First-principles data

## Cr2V2C3 [C2/m]
AM05 results
remark: doubtful: it includes the strain energy of another functional's geometry
formation energy: -0.37 eV/atom

## TiTe2 [Pa-3]
LDA results
remark: doubtful
formation energy: -0.48 eV/atom
lab value: TiTe2 (P-3m1): formation enthalpy -50.9 kcal/mol